clean (11-20) surface of the 4H polytype of SiC, N atom (bonded to 2 C, and to Si of the surface) of intact adsorbed pyridine, surface concentration Γ = 0.93 nm⁻²
functional: PBEsol ΔSCF on r²SCAN+rVV10 geometries
remark: not checked against measurements
N 1s CLS relative to N bonded to 2 C in gas-phase pyridine: -1.57 eV

F-terminated m-HfO2(-111) (18.3 F nm⁻²), N atom (bonded to H and 2 C, and to Hf of the surface) of intact adsorbed HNMe2, surface concentration Γ = 0.76 nm⁻²
functional: r²SCAN ΔSCF on r²SCAN+rVV10 geometries
remark: not checked against measurements; the surface is metastable, as it has a lower form; a bond of the surface opens
N 1s core-electron binding-energy shift relative to N with H and 2 C neighbours in gas-phase HNMe2: 1.29 eV
initial-state part of the N 1s shift (relative to N bonded to H and 2 C in gaseous HNMe2): 3.00 eV
final-state (screening) part of the N 1s shift (relative to N bonded to H and 2 C in gaseous HNMe2): -1.71 eV

AlN(10-10), with one F on each top Al and one H on each top N, N atom (bonded to 2 C and Hf, and to Al of the surface) of intact adsorbed Hf(NMe2)4, surface concentration Γ = 1.08 nm⁻²
functional: HSE06 ΔSCF on r²SCAN+rVV10 geometries
remark: not checked against measurements
N 1s ΔBE (ref.: N bound to 2 C and 1 Hf in gaseous Hf[N(CH3)2]4): 1.16 eV

α-cristobalite SiO2(101) surface with 4.9 single silanol groups per nm², N atom (in C2H6NSb; bonded to 2 C and Sb) of the adsorbed product of the step O-Sb(NMe2)2* + H → O-Sb(NMe2)* + HNMe2 (earlier: Sb(NMe2)3 binds at O-H and loses NMe2 as HNMe2), surface concentration Γ = 0.61 nm⁻²
functional: HSE06 ΔSCF on r²SCAN+rVV10 geometries
remark: not checked against measurements; the product may have lower forms; less sure, as electrons probably drifted into a level that the hole pulls down
core-level N 1s binding-energy shift (relative to N bonded to 2 C and Sb in gaseous Sb(NMe2)3): 0.32 eV